When Sb≡C3 in place of •Si≡C3 near the {0001} 4H-SiC–SiO<sub>2</sub> interface (0.8 Å from the SiO<sub>2</sub>/4H-SiC(0001) Si-face interface (interface 1), on the 4H-SiC side) is calculated with r2SCAN (remark: one site in one model; not checked against measurements), the passivation reaction energy (negative if exothermic) exchanging atoms with rhombohedral Sb and Si (Fermi level at mid-gap of 4H-SiC) is 0.97 eV. When a Si dangling bond (backed by two Si and one O) with Sb in place of the Si near the interface of HfO2 on Si(001) (0.5 Å into the Si from interface 1, the upper (001) face of Si against HfO2) is calculated with HSE06 (remark: one site in one model; not checked against measurements), the passivation reaction energy (negative if exothermic) exchanging atoms with rhombohedral Sb and Si (Fermi level at mid-gap of Si) is -0.16 eV. We ran HSE06 on a Si dangling bond (backed by two Si and one O) with Sb in place of the Si near the interface of HfO2/SiO2 on Si(001) (top interface SiO<sub>2</sub>/Si(001), no. 1, 0.6 Å on the Si side) (remark: one site in one model; not checked against measurements) and found that its passivation reaction energy (negative if exothermic) exchanging atoms with rhombohedral Sb and Si (Fermi level at mid-gap of Si) is 0.23 eV. When a Si dangling bond (backed by three N) with Sb in place of the Si near the interface of SiO2 on Si3N4 (6.8 Å into the amorphous Si3N4 from interface 1) is calculated with HSE06 (remark: one site in one model; not checked against measurements), the passivation reaction energy (negative if exothermic) exchanging atoms with rhombohedral Sb and Si (Fermi level at mid-gap of amorphous Si3N4) is 3.18 eV.